We ran HSE06 on r2SCAN geometries on an O atom (bonded to 1 Ga and 3 Zn; 2.62 Å from the defect) at an O vacancy holding one H (charge +1; as H on metal; the missing O was bonded to 1 Ga and 3 Zn; nearest metals Zn at 1.7 Å, Zn at 2.3 Å, Zn at 2.5 Å, Zn at 2.6 Å and Ga at 3.3 Å) in a-GaZnO (Ga:Zn = 1:2) (remark: such values missed their lab check; a learned potential made the glass; includes a lasting rearrangement of the glass) and found that its C_Q (e²qQ/h) of ¹⁷O is -5.43 MHz.
When the reaction SiH2I2* → SiH2I* + I* on Si-terminated CoSi2(111) precovered with 4.0 (Cp) per nm² (1.49 nm² cell) is calculated with harmonic transition-state theory on RPBE//rev-vdW-DF2 (remark: the layer has a lower arrangement that the search missed; a lower path may have been missed; no saddle, and the path may rise further), the log10 of the probability of reaction per impinging gas molecule at 300 °C, provided the layer does not block it is -24.5.
When the reaction Ti(N(CH3)2)2Cl2* + Si* → Ti(N(CH3)2)2Cl* + SiCl* on Si/Ti-terminated C54-TiSi2(131) (axes a < b < c) is calculated with optB88-vdW//rev-vdW-DF2 (remark: this method puts whole depositions too far uphill), the surface reaction energy ΔE, each adsorbate in its own cell is 0.08 eV.
When Se incorporated on the O sublattice in HfSiO₄ [I4₁/amd, no. 141] is calculated with DFT-HSE06 (remark: a further charge may be stable), the q_max (stable charge states) is 6 e and the lowest value of q among the stable charge states is -2 e.
When tetragonal P42/nmc ZrO₂ with Sc substituting 6.25% of the cation sites and Cl substituting 3.12% of the anion sites (fully relaxed Zr₃₀Sc₂O₆₂Cl₂ supercell, one special quasi-random structure) is calculated with DFT (LDA) (remark: the same calculation in r2SCAN+rVV10 missed its lab check; the tetragonal cell is distorted, and is tetragonal only on average; linear only in small fields; functionals disagree widely), the ⟨ε^S⟩, static relative permittivity is 44.3, the lowest principal static dielectric constant at constant strain is 20.5, the intermediate principal static dielectric constant at constant strain is 44.6 and the largest principal static relative permittivity ε^S is 67.9.
When a Pt atom (in C8H13Pt; bonded to 7 C) of the adsorbed product of the step Pt(MeCp)Me3 → Pt(MeCp)Me2* + Me* on bare Rh(111) (coverage 1.01 per nm²) is calculated with RPBE ΔSCF on r2SCAN+rVV10 geometries (remark: not checked against measurements; the product may have lower forms; a charge-transfer final state, so the main line may lie higher; about the mean of a spin-split line; less sure for a transition metal in a compound), the core-level Pt 4f7/2 binding-energy shift (relative to Pt bonded to 8 C in gaseous Pt(MeCp)Me3, after adding the adsorbate-free surface's work function) is -2.32 eV.
When Ir incorporated on the Sn sublattice in rutile SnO₂ [P4₂/mnm, no. 136] (most stable geometry for each charge state) is calculated with DFT-HSE06 (remark: the supercell may bias an open shell's anisotropy; not checked against measurements), the lowest principal value of the elastic dipole tensor for q = +1, EF = E_VBM (positive = expansive) is -8.7 eV, the intermediate principal value of the elastic dipole tensor (positive = expansive) for charge state +1, Fermi level at the VBM is -5.7 eV and the P_max(q = +1, EF = E_VBM), largest eigenvalue of the elastic dipole tensor (positive = expansion) is -4.9 eV.
We ran rev-vdW-DF2 on Ni substituting for Mo adjacent to V_S in free-standing monolayer 2H-MoS₂ (remark: such values missed their lab check) and found that its transition level ε(+1/0) measured from the VBM is 0.16 eV, its transition level ε(+1/0) measured down from the CBM is 1.57 eV, its defect level ε(+1/0) with respect to the vacuum level is -6.00 eV, its transition level ε(0/-1) measured from the VBM is 1.38 eV, its transition level ε(0/-1) measured down from the CBM is 0.35 eV and its defect level ε(0/-1) with respect to the vacuum level is -4.78 eV.
When a Ga atom (bonded to 4 O; 2.44 Å from the defect) at interstitial H (charge -1; as a hydroxyl; nearest metals Ga at 2.4 Å, Ga at 2.5 Å, Ga at 2.6 Å, Ga at 2.6 Å and In at 2.8 Å) in a-InGaO (In:Ga = 1:2) is calculated with HSE06 on r2SCAN geometries (remark: such values missed their lab check; a learned potential made the glass; metals trap two of the electrons, and in HSE06 such forms are almost never as stable as charge +1; includes a lasting rearrangement of the glass), the ⁷¹Ga quadrupolar coupling constant C_Q is 28.4 MHz.
We ran r2SCAN+rVV10 on the band of the C-O stretch of O bonded to C and two Mo (the 3rd highest in wavenumber of 3 such; one mode per cell) at the reacting site after the step Ru(dmbd)(CO)3 → Ru(dmbd)(CO)2* + CO* (dmbd = 2,3-dimethylbutadiene) on pristine Mo(110) (in-plane cell area of 1.1 nm²) (remark: such values missed their lab check in r2SCAN+rVV10; the product may have lower forms) and found that its harmonic vibrational wavenumber ν̃ is 1111 cm-1 and its ν̃_harm with H replaced by ²H is 1110 cm-1.
We ran r2SCAN+rVV10 on the band of the O-H stretch of weakly hydrogen-bonded OH bonded to Si (one mode per cell) at the reacting site after the step O-SiMe3* + AlMe2(OiPr) → O-AlMe(OiPr)* + SiMe4 (earlier: SiMe3(NMe2) binds at O-H and loses NMe2 as HNMe2) on α-cristobalite SiO₂(101) surface with 4.9 single silanol groups per nm² (in-plane cell area of 1.6 nm²) (remark: the product may have lower forms) and found that its d_avg of the bonds involved in the stretching mode is 0.971 angstrom, its k∥ (Cartesian, interatomic, along the bond) is 46.0 eV/Å² and its d(H···O) is 2.25 angstrom.
When an O atom (bonded to 2 Ga and 1 Zn; 2.99 Å from the defect) at an O vacancy holding one H (charge -1; as H on metal; the missing O was bonded to 1 In, 2 Ga and 1 Zn; nearest metals Ga at 1.7 Å, Zn at 2.1 Å, In at 2.3 Å, Ga at 2.6 Å and Ga at 3.4 Å) in a-InGaZnO (In:Ga:Zn = 1:4:1) is calculated with HSE06 on r2SCAN geometries (remark: such values missed their lab check; a learned potential made the glass; metals trap two of the electrons, and in HSE06 such forms are almost never as stable as charge +1; includes a lasting rearrangement of the glass; the sign means little, as η is near 1), the C_Q (e²qQ/h) of ¹⁷O is -3.34 MHz.
When cleavage of SiH₂Cl₂* into SiHCl₂* + H* on a tetragonal WSi₂(112) slab terminated by Si and pre-covered by 4.0 N(CH₃)₂ per nm² (in-plane cell area 1.24 nm²) is calculated with optB88-vdW//rev-vdW-DF2 (remark: not checked against measurements), the surface reaction energy ΔE, each adsorbate in its own cell is -0.58 eV.
When a surface Zr atom (bonded to 7 O, and to O of the adsorbate; 1.2 Å below the adsorbate-free surface's top heavy atom) beside intact adsorbed dicobalt hexacarbonyl tert-butylacetylene on hydroxylated m-ZrO₂(1̄11) slab with 4.5 bridge-bonded OH per nm² of surface (at a coverage of 0.75/nm²) is calculated with r2SCAN+rVV10 (remark: at best metastable, as a reacted form is lower), the min. Zr-O bond distance is 2.08 angstrom, the Zr-O bond length (max) is 2.42 angstrom and the Zr–O bond length to the adsorbate is 2.71 angstrom.
We ran DFT-r2SCAN on a Zn atom (bonded to 3 O and 1 H; to 3 O without the defect; 1.66 Å from the defect) at interstitial H (charge -1; as H on metal; nearest metals Zn at 1.6 Å, Zn at 1.7 Å, Zn at 2.0 Å, Zn at 2.6 Å and Zn at 3.4 Å) in a-InZnO (In:Zn = 1:3) (remark: not checked against measurements; a learned potential made the glass; usually not the lowest form at this charge; without the cell's charged background, about 0.2 eV higher per unit of positive charge; with the core hole its sign may differ) and found that its Zn 1s binding energy shift in the initial-state approximation, relative to the Zn mean in the pristine film is -0.14 eV and its initial-state ΔBE(Zn 1s) vs. the same atom without the defect is -0.41 eV.
We ran rev-vdW-DF2 on the reaction AlCl* → Al* + Cl* on Al/Rh-terminated RhAl(110) precovered with 4.9 AlCl per nm² (in-plane cell area 1.01 nm²) (remark: the barrier may be too high, as the path starts above the reactants' lowest state) and found that its aluminum-chlorine distance in the activated complex (bond being broken) is 3.27 angstrom, its magnitude of the TS imaginary frequency with the slab atoms held fixed is 48 cm-1, its q_ads(TS), net Bader charge is 0.97 e and its ZPE correction to the forward barrier is -0.01 eV.
When heavily doped GaSb (F-43m) with 1.56% substitution of Ga by Ge ([Ge] = 2.7×10²⁰ cm⁻³) (neutral dopants in a periodic supercell, lattice constants fixed at the undoped r2SCAN+rVV10 values, without SOC) is calculated with DFT-r2SCAN (remark: not checked against measurements), the L-valley energy relative to the conduction band minimum in the undoped host is 0.194 eV and the Δ-valley energy at 0.81 Γ–X relative to the CBM (undoped) is 0.558 eV.
When a single adatom of Co at a step of type A (square microfacet) on Re(0001) is calculated with r2SCAN+rVV10 (remark: functionals disagree on its spin), the minimum Re distance at the step's foot is 2.47 angstrom, the QTAIM charge at the foot of the step is 0.03 e and the absolute Hirshfeld spin moment at the foot of the step is 1.88 μ_B.
We ran r2SCAN+rVV10 on acetylacetone (enol) adsorbed on AlN(0001), with three F for every four top Al atoms (undissociated, 1.00 molecules/nm²) (remark: the slab has an unscreened polarization field; a bond of the surface opens) and found that its closest bonding distance of adsorbate O to surface Al is 1.77 angstrom, its shortest H···F hydrogen-bond distance (adsorbate O-H donor) is 1.46 angstrom, its largest C-O bond length change upon adsorption is 0.056 angstrom and its largest Δr(C–C) upon adsorption is -0.030 angstrom.
When the aqueous cleavage of the Si-Ge bond of Si(GeH3)(OH)2-GeH3 (a cluster model of SiGe) by F⁻ (6 further explicit waters, etchant at 1 mol/L, associative path) is calculated with B3LYP-D4/C-PCM (remark: this method missed its lab check; ωB97M-V's barriers for Ge and SiGe are far above those from measured etch rates), the free energy rise between the two structures that determine the ωB97M-V barrier (25 °C) is 39.8 kJ/mol.
When the band of the bend of SiH bonded to three Si (8 modes per cell) at the reacting site after the step Si-H* + Hf(MeCp)2Me(OMe) → Si-Hf(MeCp)2(OMe)* + CH4 on H-terminated Si(100)-(2×1) (one H per dimer atom) (in-plane cell area of 1.2 nm²) is calculated with DFT-PBEsol (remark: the product may have lower forms), the harmonic vibrational frequency (intensity-weighted average) is 586 cm-1.
When the etch step (*Ge)GeCl3 + H2O(g) → *GeH + GeCl3(OH)(g) (H2O breaking the last Ge-Ge back bond) on Ge(111):H (1 H per top Ge) (simulation cell of 1.25 nm²) is calculated with transition-state theory on rev-vdW-DF2//r2SCAN+rVV10 (remark: r2SCAN+rVV10 missed its lab check on barriers), the log10 reaction rate (s⁻¹ per free site, from gas, 1 Torr, 25 °C) is -28.6, the log10 reaction rate (s⁻¹ per free site, from gas, 1 Torr, 250 °C) is -15.3, the log10 reaction rate (s⁻¹ per free site, from gas, 1 Torr, 600 °C) is -8.1, the log10 of the forward rate constant (s⁻¹) at 25 °C, starting from the adsorbed reactant is -23.1 and the log10 of the forward rate constant (s⁻¹) at 250 °C, starting from the adsorbed reactant is -8.6.
We ran rev-vdW-DF2 on Hf(CH3)(NH3)Cp2 adsorbed on Hf/N-terminated HfN(100) and found that its shortest interfacial C–Hf bond, adsorbate C to surface Hf is 2.38 angstrom, its longest hafnium-carbon bond length in the adsorbate is 2.53 angstrom, its max. C-C bond length (adsorbate) is 1.54 angstrom, its internal Hf-H bond length of the adsorbate is 2.16 angstrom, its internal C-H bond length of the adsorbate is 1.17 angstrom and its internal Hf-N bond length of the adsorbate is 2.37 angstrom.
When the ligand-exchange pathway from ScH₂Cl + BH₃ to ScH₃ + BH₂Cl in the gas phase is calculated with collision-limit rate theory on r2SCAN-D4//ωB97X-D3(BJ) (remark: not checked against measurements; no saddle was found, and the real rate may be far lower; the pair may be trapped as a complex), the common logarithm of an upper bound on the second-order rate coefficient in cm³ molecule⁻¹ s⁻¹ at 100 °C in the infinite-pressure limit is -28.3, the common logarithm of an upper bound on the second-order rate coefficient in cm³ molecule⁻¹ s⁻¹ at 200 °C in the infinite-pressure limit is -24.3, the common logarithm of an upper bound on the second-order rate coefficient in cm³ molecule⁻¹ s⁻¹ at 300 °C in the infinite-pressure limit is -21.6 and the common logarithm of an upper bound on the second-order rate coefficient in cm³ molecule⁻¹ s⁻¹ at 400 °C in the infinite-pressure limit is -19.8.
When a Ga atom (neighbours O at 1.84, 1.85 and 1.89 Å; H at 1.55 Å; nearest metal Ga at 3.00 Å; 1.55 Å from the defect) at an O vacancy holding two H (charge 0; as two H on metals; the missing O was bonded to 1 In and 2 Ga; nearest metals In at 1.9 Å, Ga at 2.0 Å, Ga at 2.5 Å, Ga at 3.2 Å and Ga at 3.6 Å) in a-InGaZnO (In:Ga:Zn = 2:3:1) is calculated with LAK on r2SCAN geometries (remark: such values missed their lab check; a learned potential made the glass; includes a lasting rearrangement of the glass), the ⁷¹Ga quadrupolar coupling constant C_Q is -19.0 MHz and the asymmetry parameter of the nuclear quadrupole interaction is 0.27.
We ran RPBE ΔSCF on r2SCAN+rVV10 geometries on a C atom (in C6H6, which has no bond to the surface; bonded to H and 2 C; one of 6 alike) of reacted (benzene)(1,3-cyclohexadiene)ruthenium (split into C6H8Ru (on O and Ru) and C6H6 (with no bond to the surface)) on (0001) face of ruthenium with 25% of its hcp hollows filled by oxygen in a 2×2 superstructure (at a coverage of 0.99/nm²) (remark: its lab check passed, but had no case like this; other products may be lower; a charge-transfer final state, so the main line may lie higher) and found that its BE(C 1s) relative to the Fermi edge with single-line experimental calibration is 284.17 eV.
When Ga on Al's site next to a vacancy of O in alpha-Al2O3 [R-3c] (in its lowest form at each charge) is calculated with DFT-r2SCAN (remark: not checked against measurements), the relaxation volume of the defect with charge +2, electron chemical potential at the VBM is 6.5 Å^3, the Ω_rel for q = +2 with EF at the conduction-band minimum is 22.4 Å^3, the biaxial strain coefficient of the formation energy ((001) plane, tensile strain positive) in charge state +2, Fermi energy at the valence-band maximum is -12 meV/%, the strain derivative of the defect formation energy for uniaxial stress along [100] (tensile strain positive), charge state +2, EF at the VBM, minimum over defect orientations is -13 meV/% and the max. dE_f/dε over orientations (uniaxial stress ∥ [100], tensile ε > 0, q = +2, EF = E_VBM) is 2 meV/%.
We ran r2SCAN ΔSCF on Ta on Hf's site next to Y on Hf's site in monoclinic HfO2 [P21/c] (charge 0, atom: Ta with 7 O at 1.91 to 2.21 Å, part of the defect) (remark: such values missed their lab check, which had only other elements; the frozen core may make Ta's shifts 10 to 20% too large) and found that its Ta 4f BE shift referenced to the tantalum-on-hafnium defect with charge +1 is -0.29 eV, its Ta 4f BE shift due to initial-state effects, relative to the Ta-on-Hf defect at q = +1 is -0.31 eV and its Ta 4f XPS shift due to final-state effects (referenced to tantalum substituting for hafnium in the +1 charge state) is 0.02 eV.
We ran PBEsol on r2SCAN geometries on Os on Ta's site in Ta2N [P-31m] (remark: not checked against measurements) and found that its solution energy of Os relative to bulk Os and bulk Ta is 2.83 eV.
When Se incorporated on the O sublattice in bixbyite In₂O₃ (spin-polarized, total moment 1 μB at charge state +1 and 0 μB at charge state 0) is calculated with DFT-HSE06 (remark: one charge is never the lowest (negative U); such energies were too low in their lab check), the vertical electron photoionization energy of the defect in charge state 0 is 2.13 eV.
When Li incorporated on the Y sublattice in YAl₃N₄ [Cm, no. 8] (ordered alloy) is calculated with DFT-HSE06 (remark: the host's gap may be too narrow), the transition level ε(+2/+1) measured from the VBM is 0.46 eV and the transition level ε(+2/+1) measured down from the CBM is 3.27 eV.
We ran rev-vdW-DF2 on Al(CH3CH(CH2)CH3)(dmap) adsorbed on Al/Cu-terminated η2-CuAl(001) (axes b < c < a) (dmap: 1-dimethylamino-2-propoxide) and found that its internal Al-N bond length of the adsorbate is 2.11 angstrom and its longest carbon-nitrogen bond length in the adsorbate is 1.49 angstrom.